Computed values

According to DFT-PBEsol, a neutral Ge vacancy in Mo5Ge3C in P63/mcm (36-atom cell) has an electronic density of states near the Fermi level (within about 0.4 eV) of 0.778 states/eV per atom. At the r2SCAN+rVV10 level, a Mg dopant on a Cr site in InCrO2 in R-3m (on 1 of 7 sublattice sites) (remark: doubtful: the moment doesn't fit the electron count, so bands are partly filled on this k-mesh) shows a total spin magnetic moment of the cell of 17.33 μB and a maximum local spin moment of 2.512 μB. According to DFT (r2SCAN), a Zn dopant on a Mg site in Li2MgCl4 in Cmmm (on 1 of 4 sublattice sites) has a theoretical largest Eg near the Fermi energy of 5.689 eV and a theoretical energy gap between occupied and unoccupied states of 5.689 eV. At the r2SCAN+rVV10 level, Fe substituting for Pd in PdTe2 in P-3m1 (1 in 9) shows an electronic density of states near the Fermi level (within about 0.4 eV) of 0.428 states/eV per atom. According to DFT (r2SCAN), Ba2Al in P-62m has an a of 8.971 Å, a lattice parameter c of 5.657 Å, a crystallographic density Dx of 3.812 g/cm3, a mean distance to the closest neighbouring atom of 3.522 Å and a min. internuclear distance of 3.386 Å. At the DFT-PBEsol level, neutral interstitial H in Ti8AlC4 in C2/m (pure-element reservoirs, 26-atom supercell) (remark: doubtful: it relaxed to a cell whose proportions differ from the given one's by over 8%) shows an energy of formation of -0.7 eV. According to hybrid DFT (HSE06), a (10-10) slab of Y2Pt4InGa in P-3m1 (film thickness 7.7 Å) has a theoretical band gap of 0.0 eV. According to HLE16, a (110) slab of Ba4P2O in Cmce (film thickness 16.2 Å) has an ionization energy of 2.9 eV. At the DFT-PBEsol level, a Ge dopant on a Bi site (3-fold site) in HP-Bi2O3 (on 1 of 16 sublattice sites) shows a total spin magnetic moment of the cell of 1 μB and a maximum local spin moment of 0.133 μB. At the MS0 level, Ba3Al2Bi4 in C2/m shows an electronic density of states near the Fermi level (within about 0.4 eV) of 0.176 states/eV per atom. According to DFT-PBEsol, Mn substituting for Ti (site 2 of 2) in Ti2Ir3Rh3 in P-6m2 (1 in 6) has an electronic density of states near the Fermi level (within about 0.4 eV) of 0.822 states/eV per atom, a spin polarization ratio near the Fermi energy of 1.74 %, a total spin magnetic moment of the cell of 1.537 μB and a maximum local spin moment of 2.175 μB. According to DFT-PBEsol, a (10-11) slab of SrAg2Te2 in P-3m1 (film thickness 14.2 Å) has an ionization energy of 4.3 eV.